Relaxed structures from a DFT study of Cl on O's site next to N on O's site in Cu2O (Pn-3m)

They can include metastable forms, forms that only their symmetry keeps from distorting, and reference structures, such as a clean host or a free molecule. Many lattices were held, and may come from another functional. Learned potentials proposed many of the starting structures, and made any amorphous part.

A supercell with the defect (1 Cl, 80 Cu, 1 N and 38 O atoms), relaxed in r2SCAN:
120
Lattice="-8.494 4.247 8.494 8.494 -8.494 4.247 8.494 4.247 8.494" pbc="T T T"
Cu 2.089 0.172 2.405
O 3.237 -1.015 3.249
Cu 0.024 0.007 4.238
Cu 6.366 -6.287 4.26
Cu 4.286 -4.261 4.263
Cu 2.16 -2.111 4.251
Cu 4.305 0.04 4.31
Cu -2.19 2.134 4.302
O 5.327 -3.163 5.304
O 1.02 1.117 5.325
O -3.244 1.074 5.361
O 5.355 1.128 5.366
Cu 0.016 -2.112 6.316
Cu 4.252 -2.099 6.34
Cu 8.395 -6.354 6.427
Cu 6.342 -4.228 6.395
Cu 8.481 -2.118 6.369
Cu -2.14 0.018 6.369
Cu 6.396 0.042 6.41
Cu 2.099 0.054 6.356
Cu -4.362 2.126 6.406
Cu -0.065 2.144 6.386
Cu 4.295 2.18 6.425
O 7.41 -1.077 7.44
O -1.037 -1.045 7.378
O 3.187 -1.017 7.369
N -5.471 3.158 7.41
O -1.139 3.181 7.446
O 7.354 -5.286 7.495
O 3.217 3.223 7.474
Cl 7.706 3.522 7.758
Cu 2.112 -2.098 8.388
Cu -4.184 4.105 8.36
Cu 10.602 -6.348 8.503
Cu 8.463 -4.253 8.527
Cu 4.218 -4.243 8.469
Cu 10.627 -2.181 8.479
Cu 6.331 -2.126 8.496
Cu 8.484 -0.071 8.53
Cu 0.01 0.004 8.465
Cu 4.221 -0.02 8.504
Cu -2.19 2.11 8.521
Cu 2.141 2.142 8.501
Cu -6.659 4.181 8.463
Cu -0.035 4.215 8.486
Cu 6.371 2.109 8.648
O 1.059 -3.173 9.428
O 1.07 1.063 9.53
O 5.252 -3.164 9.554
O 9.564 -3.215 9.563
O 9.583 0.928 9.596
O -3.22 1.023 9.599
O 5.274 0.988 9.612
Cu 2.214 -4.37 10.292
Cu 0.036 -2.063 10.48
Cu 10.636 -4.254 10.631
Cu 6.302 -4.236 10.628
Cu 8.495 -2.172 10.635
Cu 4.197 -2.105 10.634
Cu 12.756 -2.128 10.592
Cu -2.108 -0.022 10.619
Cu 2.115 0.013 10.616
Cu -0.014 2.112 10.577
Cu -2.165 4.218 10.572
Cu 2.122 4.232 10.617
Cu 6.358 -0.067 10.658
Cu 10.643 -0.1 10.674
Cu 8.552 1.997 10.681
Cu -4.242 2.125 10.669
Cu 4.237 2.096 10.651
Cu 6.37 4.254 10.706
O -1.011 -1.089 11.641
O -1.085 3.173 11.626
O 7.439 -1.118 11.707
O 11.733 -1.123 11.736
O 3.142 -1.041 11.711
O 3.191 3.192 11.687
O 7.503 3.157 11.652
Cu 6.346 -2.174 12.738
Cu 0.022 -0.015 12.727
Cu 4.245 0.022 12.722
Cu 8.508 -0.03 12.73
Cu -2.121 2.124 12.713
Cu 2.116 2.142 12.748
Cu 6.422 2.126 12.72
Cu -0.013 4.209 12.687
Cu 2.118 6.334 12.68
Cu 12.784 -4.222 12.78
Cu 10.632 -2.171 12.764
Cu 4.238 4.252 12.761
Cu 2.033 -1.884 12.936
O 5.257 -3.246 13.749
O 1.062 5.245 13.74
O 9.541 -3.234 13.787
O 13.877 -3.176 13.821
O 1.047 1.078 13.8
O 5.331 1.079 13.762
O 9.57 1.057 13.764
O 1.037 -3.118 13.929
Cu 4.22 -2.167 14.819
Cu 8.484 -2.157 14.836
Cu 12.766 -2.134 14.85
Cu 6.369 -0.007 14.816
Cu 10.628 -0.013 14.814
Cu 4.26 2.111 14.84
Cu 2.121 4.194 14.836
Cu 2.119 0.007 14.85
Cu 0.156 6.389 14.881
O 3.176 -1.089 15.891
O 7.415 -1.081 15.876
O 11.678 -1.076 15.877
O 3.185 3.136 15.917
Cu 4.221 0.007 16.916
Cu 8.473 0.009 16.901
Cu 6.365 2.16 16.916
Cu 2.231 6.029 16.872
Cu 6.39 -2.086 17.007
Cu 4.229 4.206 17.005
O 5.276 1.094 17.946
Cu 6.368 0.116 19.061
